PtGeS (Pca21), carriers: electrons by HSE06 without spin-orbit coupling, at 300 K -> density-of-states mass of the electrons in HSE06 without spin-orbit coupling 0.64 mₑ